Q: What does mBEEF give for orthorhombic Cu10Hg4AlGa in Cmmm (remark: doubtful: it includes the strain energy of another functional's geometry)?
A: The energy of mixing ΔE_mix (reference states: Cu5Hg2Al and Cu5Hg2Ga, both in space group I4/mmm) is 0.117 meV atom⁻¹.